Computed values

| crystal | space group | functional | remark | result |
|---|---|---|---|---|
| ReWTa₄ | P4/mmm, No. 123 | PET-OMat-S (machine-learned potential) | - | second-order elastic constant C44 81.66 GPa; ν (Hill average) 0.337; polycrystalline P-wave velocity 4.403 km s⁻¹; polycrystalline shear wave velocity 2.185 km s⁻¹; Debye temperature from elastic constants 282.6 K |
| Zn₂Cd₂MgTe₅ | R3m, No. 160 | PET-OMat-S (machine-learned potential) | - | second-order elastic constant C44 13.30 GPa; ν (Hill average) 0.319; polycrystalline P-wave velocity 3.332 km s⁻¹; polycrystalline shear wave velocity 1.717 km s⁻¹; Debye temperature from elastic constants 178.0 K |
| Sc2MoB6 | P6/mmm | PET-OMAD-S (machine-learned potential) | - | second-order elastic constant C44 211.6 GPa; ν (Hill average) 0.139; polycrystalline P-wave velocity 9.746 km s⁻¹; polycrystalline shear wave velocity 6.311 km s⁻¹; Debye temperature from elastic constants 985.2 K |
| Sr2HgP2 | I4/mmm | PET-OMat-S (machine-learned potential) | - | second-order elastic constant C44 0.64 GPa; ν (Hill average) 0.366 |
| TiCdSeO₆ | P312, No. 149 | PET-OMAD-S+D3(BJ) (machine-learned potential) | - | second-order elastic constant C44 37.20 GPa; ν (Hill average) 0.329; polycrystalline P-wave velocity 6.090 km s⁻¹; polycrystalline shear wave velocity 3.078 km s⁻¹; Debye temperature from elastic constants 458.0 K |
| SnRhZrLi | F4̄3m, No. 216 | GGA-PBEsol | - | second-order elastic constant C44 95.39 GPa; ν (Hill average) 0.275; polycrystalline P-wave velocity 5.379 km s⁻¹; polycrystalline shear wave velocity 2.995 km s⁻¹; Debye temperature from elastic constants 391.1 K |
| AlCuPdIr | F4̄3m, No. 216 | GGA-PBEsol | - | second-order elastic constant C44 124.1 GPa; Drude plasma energy ħω_p averaged over directions 5.259 eV; product of resistivity and electron mean free path, averaged over directions 12.45 10⁻¹⁶ Ω m²; ν (Hill average) 0.337; polycrystalline P-wave velocity 5.137 km s⁻¹; polycrystalline shear wave velocity 2.546 km s⁻¹ |
| Al₂Ru₅Nb₂Ti | P4/mmm, No. 123 | MACE-MPA-0 (machine-learned potential) | - | second-order elastic constant C44 86.01 GPa; ν (Hill average) 0.316; polycrystalline P-wave velocity 6.151 km s⁻¹; polycrystalline shear wave velocity 3.190 km s⁻¹; Debye temperature from elastic constants 433.0 K |
| Al₃PAs₂ | P6₃mc, No. 186 | PET-MAD-S 1.6 (machine-learned potential) | - | second-order elastic constant C44 34.65 GPa; ν (Hill average) 0.255; empirical Vickers hardness estimate 6.435 GPa; polycrystalline P-wave velocity 6.288 km s⁻¹; polycrystalline shear wave velocity 3.608 km s⁻¹; Debye temperature from elastic constants 425.0 K |
| NbTaN₂ | P6̄2m, No. 189 | PET-OMAD-S (machine-learned potential) | - | second-order elastic constant C44 189.1 GPa; ν (Hill average) 0.238; polycrystalline P-wave velocity 6.950 km s⁻¹; polycrystalline shear wave velocity 4.077 km s⁻¹; Debye temperature from elastic constants 611.6 K |
| Ga₄ScN₅ | I4̄m2, No. 119 | PET-OMat-S+D3(BJ) (machine-learned potential) | - | second-order elastic constant C44 81.91 GPa; ν (Hill average) 0.299; polycrystalline P-wave velocity 7.037 km s⁻¹; polycrystalline shear wave velocity 3.769 km s⁻¹; Debye temperature from elastic constants 546.4 K |
| AlAuZr | P6̄m2, No. 187 | MACE-MPA-0 (machine-learned potential) | - | second-order elastic constant C44 60.40 GPa; ν (Hill average) 0.289; polycrystalline P-wave velocity 4.597 km s⁻¹; polycrystalline shear wave velocity 2.502 km s⁻¹; Debye temperature from elastic constants 313.4 K |
| Al₂GaIn₃As₆ | P4̄m2, No. 115 | PET-OMAD-S+D3(BJ) (machine-learned potential) | - | second-order elastic constant C44 37.83 GPa; ν (Hill average) 0.308; empirical Vickers hardness estimate 4.278 GPa; polycrystalline P-wave velocity 4.454 km s⁻¹; polycrystalline shear wave velocity 2.345 km s⁻¹; Debye temperature from elastic constants 268.2 K |
| PdSrCl₄ | I4/mcm, No. 140 | PET-OMat-S+D3(BJ) (machine-learned potential) | - | second-order elastic constant C44 12.57 GPa; Γ-point frequency of the computational cell's topmost phonon branch 307.5 cm^-1; ν (Hill average) 0.343; polycrystalline P-wave velocity 3.911 km s⁻¹; polycrystalline shear wave velocity 1.910 km s⁻¹; Debye temperature from elastic constants 218.0 K |
| Al₅Rh₄Nb | P4/mmm, No. 123 | MACE-MPA-0 (machine-learned potential) | - | second-order elastic constant C44 116.6 GPa; ν (Hill average) 0.291; polycrystalline P-wave velocity 6.431 km s⁻¹; polycrystalline shear wave velocity 3.491 km s⁻¹; Debye temperature from elastic constants 479.7 K |
| SnMgCa | P6₃mc, No. 186 | PET-OMAD-S (machine-learned potential) | - | second-order elastic constant C44 33.31 GPa; ν (Hill average) 0.196; polycrystalline P-wave velocity 4.477 km s⁻¹; polycrystalline shear wave velocity 2.752 km s⁻¹; Debye temperature from elastic constants 305.4 K |
| Cu2NiSn | P4/mmm | MACE-MPA-0 (machine-learned potential) | - | second-order elastic constant C44 54.66 GPa; ν (Hill average) 0.337; polycrystalline P-wave velocity 4.546 km s⁻¹; polycrystalline shear wave velocity 2.253 km s⁻¹; Debye temperature from elastic constants 313.4 K |
| Sc₂SbAsO₆ | R3m, No. 160 | MACE-MPA-0 (machine-learned potential) | - | second-order elastic constant C44 22.80 GPa; ν (Hill average) 0.320; polycrystalline P-wave velocity 5.571 km s⁻¹; polycrystalline shear wave velocity 2.864 km s⁻¹; Debye temperature from elastic constants 384.6 K |
| FeY₂KO₆ | R3̄, No. 148 | CHGNet 0.3.0+D3(BJ) (machine-learned potential) | - | second-order elastic constant C44 18.49 GPa; ν (Hill average) 0.328; polycrystalline P-wave velocity 4.945 km s⁻¹; polycrystalline shear wave velocity 2.502 km s⁻¹; Debye temperature from elastic constants 345.7 K |
| Nb₂Ta₂CN | P3m1, No. 156 | PET-OMat-S (machine-learned potential) | - | second-order elastic constant C44 73.29 GPa; ν (Hill average) 0.325; polycrystalline P-wave velocity 5.548 km s⁻¹; polycrystalline shear wave velocity 2.827 km s⁻¹; Debye temperature from elastic constants 391.9 K |
| BaPt2Zn2 | I4/mmm | SevenNet-0 (machine-learned potential) | - | second-order elastic constant C44 27.81 GPa; ν (Hill average) 0.389; polycrystalline P-wave velocity 3.277 km s⁻¹; polycrystalline shear wave velocity 1.398 km s⁻¹; Debye temperature from elastic constants 169.6 K |
| Mg₂Cd₃SeTe₄ | R3m, No. 160 | PET-OMat-S (machine-learned potential) | - | second-order elastic constant C44 10.05 GPa; ν (Hill average) 0.347; polycrystalline P-wave velocity 3.311 km s⁻¹; polycrystalline shear wave velocity 1.602 km s⁻¹; Debye temperature from elastic constants 165.0 K |
| Ba2As | Fm-3m | r²SCAN | - | second-order elastic constant C44 7.87 GPa; ν (Hill average) 0.318; polycrystalline P-wave velocity 3.077 km s⁻¹; polycrystalline shear wave velocity 1.591 km s⁻¹; Debye temperature from elastic constants 154.8 K |
| Os₂SrO₆ | P3̄1m, No. 162 | GGA-PBEsol | - | second-order elastic constant C44 37.98 GPa; ν (Hill average) 0.341; polycrystalline P-wave velocity 4.413 km s⁻¹; polycrystalline shear wave velocity 2.168 km s⁻¹; Debye temperature from elastic constants 302.6 K |
| Hf₃S₄Se₂ | P3m1, No. 156 | MACE-MPA-0+D3(BJ) (machine-learned potential) | - | second-order elastic constant C44 8.67 GPa; ν (Hill average) 0.238 |
| SnCuNi₂ | P6₃/mmc, No. 194 | PET-OMat-S (machine-learned potential) | - | second-order elastic constant C44 10.61 GPa; ν (Hill average) 0.407; polycrystalline P-wave velocity 4.372 km s⁻¹; polycrystalline shear wave velocity 1.729 km s⁻¹; Debye temperature from elastic constants 240.7 K |
| Al₇GaBa₂ | P4̄m2, No. 115 | SevenNet-0 (machine-learned potential) | - | second-order elastic constant C44 14.36 GPa; ν (Hill average) 0.364; polycrystalline P-wave velocity 4.051 km s⁻¹; polycrystalline shear wave velocity 1.870 km s⁻¹; Debye temperature from elastic constants 217.8 K |
| AlCuSr₂ | R3m, No. 160 | MACE-MPA-0 (machine-learned potential) | - | second-order elastic constant C44 7.79 GPa; ν (Hill average) 0.288; polycrystalline P-wave velocity 3.153 km s⁻¹; polycrystalline shear wave velocity 1.722 km s⁻¹; Debye temperature from elastic constants 176.2 K |
| InSc₂YN₄ | R3m, No. 160 | MACE-MPA-0+D3(BJ) (machine-learned potential) | - | second-order elastic constant C44 116.4 GPa; ν (Hill average) 0.226; polycrystalline P-wave velocity 7.703 km s⁻¹; polycrystalline shear wave velocity 4.584 km s⁻¹; Debye temperature from elastic constants 653.5 K |
| TaInF6 | Fm-3m | GGA-PBEsol | - | second-order elastic constant C44 0.59 GPa; ν (Hill average) 0.400 |
| Au2InO4 | I41/a | SevenNet-0 (machine-learned potential) | doubtful: the cell is unstable against strain in DFT | second-order elastic constant C44 34.15 GPa; ν (Hill average) 0.349; polycrystalline P-wave velocity 4.127 km s⁻¹; polycrystalline shear wave velocity 1.990 km s⁻¹; Debye temperature from elastic constants 285.2 K |
| MgAl2GeN4 | I-4 | PET-MAD-S 1.6 (machine-learned potential) | - | second-order elastic constant C44 167.5 GPa; ν (Hill average) 0.239; polycrystalline P-wave velocity 9.352 km s⁻¹; polycrystalline shear wave velocity 5.476 km s⁻¹; Debye temperature from elastic constants 811.9 K |